Cl at the Cu/TiN coincidence phase boundary with (111) planes facing each other and Ti-terminated TiN, one solute atom per 0.66 nm², matched at 4:3 surface cells, rotated by 30°, TiN strained by -2.4% and -2.4% by RPBE (remark: the same calculation in r2SCAN missed its lab check; an idealized interface, with no sites tried inside the TiN; the conductor would break within itself first) -> Rice-Wang ΔW_sep per solute, solute retained on the cleaved TiN surface (< 0 embrittling) -4.11 eV
an O vacancy with added N near the interface of amorphous SiO2 on amorphous InGaZnO4, 3.3 Å into the amorphous InGaZnO4 from interface 1 by DFT-HSE06 (remark: one site in one model; a metastable level; the glass itself may hold the carrier; includes a wider rearrangement of the stack; its depth differs with its charge; this method missed its lab check) -> E(+1/0) − E_V, with E_V of amorphous InGaZnO4 2.53 eV
La on the Hf sublattice paired with a missing O atom at the 180° ferroelectric domain wall on (100) in polar orthorhombic (Pca2₁) Hf0.5Zr0.5O2, with the tetragonal pattern reversed and the polar layers in register, cations ordered in planes that alternate along c, charge +1, defect at (0, 0, 0) and (0.25, -0.25, 0.25) of the non-polar parent's cell, 3-fold O site, one defect per 51 Å² of wall by r2SCAN+rVV10 (remark: the defect changes its form as the wall passes) -> distance from La to its nearest bonded neighbour at the lowest-energy domain-wall site 2.21 Å, net atomic charge of La from Bader analysis, most stable site at the DW 2.14 e, shortest La bond length in the preferred domain 2.18 Å, QTAIM (Bader) net charge of La in its favored domain 2.10 e
β-Si3N4(0001) surface terminated with 6.0 NH2 and 6.0 NH per nm², band of the scissor of NH2 bonded to Si (3 modes per cell) at the reacting site after the step N-H* + Hf(MeCp)2Me(OMe) → N-Hf(MeCp)2(OMe)* + CH4, 1.5 nm² cell by r2SCAN+rVV10 (remark: not checked against measurements; the product may have lower forms) -> out-of-plane IR intensity per cell 71 km/mol
bare TiN(100), reaction benzaldehyde → C7H6O* (in which its C bonds to the surface's N), 1.16 nm² cell by optB88-vdW//r2SCAN+rVV10 (remark: not checked against measurements) -> ΔE_rxn (separated reactants → adsorbed products) -1.21 eV
copper (Cu), Ti–vacancy pair moving on the Cu sublattice, path: the lowest for long-range travel by DFT-r2SCAN (remark: a rival form or path lies close; the same calculation in PBEsol missed its lab check) -> migration volume (positive if pressure raises the barrier) 2.0 Å^3, rate of change of the diffusion barrier with equibiaxial tensile strain in the (111) plane, lowest value over orientations -34 meV/%, rate of change of the diffusion barrier with equibiaxial tensile strain in the (111) plane, highest value over orientations -19 meV/%, lowest (signed) strain coefficient of the migration energy among orientations, under uniaxial tension along [100] -64 meV/%, upper limit over orientations of the slope of hopping barrier versus tensile strain, uniaxial loading along [100] 40 meV/%
180° domain wall on (010) in polar orthorhombic (Pca21) HfO2, with the tetragonal pattern reversed and the polar layers shifted by half a cell, strained across the polar axis by 0% along a and -1.5% along b by r2SCAN+rVV10 -> mean Hf bond length inside a domain 2.137 Å, average bond length of Hf at the domain wall 2.138 Å, mean Hf bond length at the transition state for domain-wall motion 2.181 Å
amorphous Al2O3 bearing 7.2 OH per nm², with adsorbed SiF4, coverage 0.90 per nm², intact by r2SCAN+rVV10 (remark: one small patch, and a learned potential made the glass; the surface is metastable, as it has a lower form; a bond of the surface opens) -> surface preparation energy (distortion to the adsorption geometry) 0.64 eV, E_def(adsorbate) 2.79 eV, adsorbate-surface interaction energy E_int at the adsorbed geometry -4.65 eV, nonlocal dispersion component of E_ads -0.32 eV, change in zero-point energy upon adsorption 0.03 eV, highest adsorbate harmonic frequency 926 1/cm
α-cristobalite SiO2(101) with 4.9 Q³ silanols per nm², reaction O-[C3H9Si]* + MoO2Cl2 → O-MoOCl2(O[C3H9Si])* at a full inhibitor layer of (dimethylamino)trimethylsilane (bound by SiMe3(NMe2) + H* → SiC3H9* + C2H7N; 2.5 per nm²), less one molecule per cell,, 1.63 nm² cell by r2SCAN+rVV10 (remark: not checked against measurements) -> transition-state energy relative to the separated reactants 1.33 eV, activation energy E_a referenced to the adsorbed state 2.10 eV, ΔE_rxn (separated reactants → adsorbed products) -0.50 eV
F⁻ production by DEA to gas-phase SF2Cl with SFCl as the neutral fragment by PBE0-D3(BJ)//ωB97X-D3(BJ) (remark: not checked against measurements) -> 0 K thermochemical threshold energy -0.97 eV
one W atom on free-standing pristine monolayer 1H-WS2 by r2SCAN+rVV10 (remark: not checked against measurements; a trap on the path costs more to leave; assumes that the spin changes freely) -> penetration barrier through the sheet from the landing site 2.28 eV
SiH2(NEt2)2 adsorbed on hydroxylated anatase TiO2(001), with 4.7 terminal OH per nm², coverage 0.39 per nm², intact by HSE06-D3//r2SCAN+rVV10 (remark: not checked against measurements; the real surface's reconstruction is left out; at best metastable, as a reacted form is lower in r2SCAN+rVV10) -> adsorption energy, negative when adsorption is favourable -1.06 eV
clean Si(111)-2x2, adatom model, reaction GaCl3(g) → GaCl2* + Cl* (dissociative adsorption; GaCl2 goes to the Si rest atom and Cl to the Si adatom) at an adatom and the nearest rest atom (bare Si and bare Si), 1.54 nm² cell by rev-vdW-DF2//r2SCAN+rVV10 (remark: not checked against measurements) -> pre-reaction adsorption energy, negative when bound -2.09 eV, E(product) − E(separated reactants) -2.37 eV
amorphous oxide with a metal composition of In:Ga:Zn = 2:1:2, O atom (neighbours Ga at 1.81 Å (which has 4 O), In at 2.11 Å (5 O), In at 2.16 Å (5 O); 2.63 Å from the defect) at interstitial H (charge -1; as H on metal; nearest metals In at 1.8 Å, In at 2.0 Å, In at 3.0 Å, Ga at 3.0 Å and Zn at 3.2 Å) by LAK ΔSCF on r2SCAN geometries (remark: not checked against measurements; a learned potential made the glass; usually not the lowest form at this charge; without the cell's charged background, about 0.2 eV higher per unit of positive charge) -> O 1s core-level binding energy shift relative to the O average in the defect-free film -0.06 eV
[Ru(NH3)3(H2O)3]^3+ + NH3 <=> [Ru(NH3)4(H2O)2]^3+ + H2O (aqueous) by ωB97M-V/SMD//B3LYP-D4 with 12 explicit outer waters (remark: this method missed its lab check; the method's mean absolute error on like measurements is 1.8 log units) -> log stability constant (log₁₀ K) at 25 °C 7.3, standard reaction free energy ΔG° at 25 °C -41.8 kJ mol⁻¹
two-atom system of uncharged La and Hf in free space, lowest electronic state found, relative to the separate atoms by scalar-relativistic ωB97M-V (remark: not checked against measurements) -> interaction energy at a separation of 0.9 Å 475.6 eV, interaction energy at a separation of 1 Å 300.7 eV